Simulation summary

amorphous Si3N4 with 4.3 NH2 and 4.3 NH per 100 Å² of surface, reaction N-H* + Ru(EtCp)2 → N-Ru(EtCp)* + EtCpH (Ru(EtCp)2 = bis(ethylcyclopentadienyl)ruthenium) at a full inhibitor layer of 2,2,6,6-tetramethyl-3,5-heptanedione (enol) (bound by Hthd + NH2* → C11H19O2* + NH3; 1.7 per nm²), 1.16 nm² slab cell, gas phase at 10 Pa / transition-state theory on rev-vdW-DF2//r2SCAN+rVV10 (remark: not checked against measurements; from a constrained structure, not a true saddle; its edge-sharing tetrahedra may be unusually reactive; one patch of a glass that a learned potential made; the final products' energy is unknown; the slab has a lower form; with estimated vibrations) / log10(r_net / s⁻¹) per site at 150 °C, competing reactions neglected: -91.9 / log10(r_net / s⁻¹) per site at 250 °C, competing reactions neglected: -74.6 / log10(r_net / s⁻¹) per site at 350 °C, competing reactions neglected: -62.8